formula & symmetry & system & method & remark & result \\
\hline
Ag$_{9}$Cu & P4/m & (110) slab, 4.5 Å film & HSE & doubtful: the k-mesh, or the interpolation on it, may be too coarse & E$_{vac}$ − E$_{F}$ 3.97 eV \\
Ti$_{2}$Co$_{4}$Al$_{3}$ & P$\bar{3}$m1 & - & GGA-PBEsol & - & D(E) averaged from about 0.4 eV below to about 0.4 eV above E$_{F}$ 0.683 states/eV per atom; maximum site-projected spin moment 0.459 μ_B \\
Cd$_{2}$Zn$_{2}$Hg$_{2}$S$_{3}$Se$_{3}$ & Cm & - & DFT-LDA & - & volume per atom 23.7 Å³ per atom \\
V4GaSi & P4/mmm & - & r²SCAN & - & volume per atom 13.3 Å³ per atom \\
Li$_{4}$SrAs$_{2}$ & R$\bar{3}$m & (11$\bar{2}$0) slab, 4.4 Å film & HSE & - & IP 3.30 eV \\
B2 rhodium aluminide & Pm$\bar{3}$m & Pb-on-Rh substitution, 1 in 16 & HSE & - & D(E) averaged from about 0.4 eV below to about 0.4 eV above E$_{F}$ 0.280 states/eV per atom \\
Pa3As4 & I-43d & neutral As vacancy, 28-atom cell & HSE & - & D(E) averaged from about 0.4 eV below to about 0.4 eV above E$_{F}$ 1.041 states/eV per atom \\
TiRhAs & P-62m & - & r²SCAN & - & formation energy -0.92 eV atom⁻¹ \\